First-principles data

Mg4CdSe5 (Cmc21) by r²SCAN+rVV10 -> crystal density 3.79 g/cm3, formation energy ΔE$_{cp}$ relative to the most competing phases 17 meV/atom, E$_{coh}$ 3.52 eV/atom
Mg$_{2}$AsN$_{3}$ (Cmc2$_{1}$, orthorhombic) by r²SCAN+rVV10 -> shear modulus 77 GPa, Young's modulus 195 GPa
LaPt$_{5}$ (P6/mmm, hexagonal) by phonons alone in r²SCAN, at 300 K -> r2SCAN electron mean free path at 300 K 5.1 nm
Ti$_{3}$Pt (Pm-3n, cubic) by r2SCAN -> RMS Fermi velocity v$_{F}$,rms 2.90 10⁵ m/s, ω$_{p}$ (E ∥ a) 3.15 eV, b-axis plasma energy ħω_p 3.15 eV, c-axis plasma frequency 3.15 eV